Calculated properties

formula	space group	case	method	remark	result
NbSe2	P63/mmc, no. 194	two-dimensional crystal, layer number N = 1	GGA-PBE	doubtful: it includes the strain energy of another functional's geometry	heat of formation -0.87 eV/atom
ordered ZnSe0.5Te0.5	P3m1, no. 156	neutral Se on the Zn site (next to 1 Se and 3 Te), 36-atom supercell, referenced to the pure elements	PBE+D3(BJ)	doubtful: it includes the strain energy of another functional's geometry	defect formation energy 2.17 eV
ordered In0.5Ga0.25Al0.25N	P3m1, no. 156	(11-20) surface, t_film = 5.1 Å	HSE06@PBE	-	calculated minimum direct band gap 1.545 eV
ordered PbSe0.125S0.875	-	two-dimensional crystal	GGA-PBEsol	-	electron affinity (EA) 2.95 eV
ordered PtGe0.5Si0.5	Pmn21, no. 31	Al-on-Ge substitution, 1 out of 8	GGA-PBEsol	-	ΔE_sub -1.17 eV
Al3PAs2	Cm	neutral P interstitial, 36-atom cell	GGA-PBE	-	net magnetic moment of the simulation cell (spin only) 0.989 μ_B; largest on-site spin moment 0.113 μ_B
ordered Sc0.625Al0.25In0.125N	Cmm2, no. 35	-	GGA-PBE	-	calculated band gap 0.98 eV
CdHg2S3	Cmc21, no. 36	-	r²SCAN	-	density 6.533 g/cm³; mean nearest-neighbour distance 2.551 Å; lattice constant a 12.54 Å; cell length b 7.245 Å; unit-cell parameter c 6.821 Å; average distance between Cd and its 4 nearest neighbours 2.545 Å
Ta6CN5	Amm2	-	GGA-PBE	-	volume per atom 11.6 A^3/atom
CuPt-ordered GaP0.5As0.5	-	(11-20) surface, t_film = 7.8 Å	GGA-PBE	-	ionization potential 5.18 eV
Ni2AuCuSn4	P2/m, no. 10	Co-on-Ni substitution (next to 2 Cu and 6 Sn), 1 out of 8	GGA-PBEsol	-	lattice constant a 5.158 Å; cell length b 4.069 Å; unit-cell parameter c 7.001 Å; ⟨dNN⟩ (dopant site, 8-fold coordination) 2.565 Å; change in average atomic volume -0.209 %
OsSbSe	P21/c, no. 14	-	GGA-PBEsol	-	calculated band gap 1.15 eV
ordered Sr0.5Ca0.5TiO3	-	(100)-oriented film, about 8 Å thick, with sulfur in place of the outermost oxygen	PBE0+D3(BJ)	-	calculated minimum direct band gap 3.165 eV
Li2GaAlO4	C2/m	(010) surface, 7.1 Å film	MACE-MPA-0 (machine-learned potential)	-	surface energy γ 1.64 J m⁻²
GaAl5N6	P31m	C substituting for N (site 2 of 3), 16.7% C	GGA-PBE	-	net magnetic moment of the simulation cell (spin only) 1 μ_B; largest on-site spin moment 0.266 μ_B
MgCd5S6	P31m, no. 157	-	GGA-PBEsol	-	volume per atom 24.4 A^3/atom